Calculated properties

formula, symmetry, functional, mean distance from the Ir site to its 4 nearest neighbours [Å]
Ir2Zr3Si4, C2/m, DFT-r2SCAN, 2.388